Computed values

compound  space group  case  theory  remark  result
rhombohedral TiF  R-3m, rhombohedral  under biaxial strain of +2% in the (0001) plane  rVV10  doubtful: the average over energy may be far from the value at the Fermi level itself, and can even change the other way  density of states within about 0.2 eV of the Fermi level 0.444 states/eV per atom; mean Fermi velocity 1.089 10⁵ m/s
tetragonal Au6PdCd  I4/mmm, tetragonal  -  HSE06  doubtful  density of states within about 0.2 eV of the Fermi level 0.279 states/eV per atom
WRuCoNi  Pmmm  -  rev-vdW-DF2  -  density of states within about 0.2 eV of the Fermi level 0.720 states/eV per atom; mean Fermi velocity 2.779 10⁵ m/s; spin polarisation near the Fermi level -28.36 %; largest spin moment on one atom 0.570 μB
trigonal Sc6O  P-31m, trigonal  2 GPa  optB88-vdW  -  density of states within about 0.2 eV of the Fermi level 1.463 states/eV per atom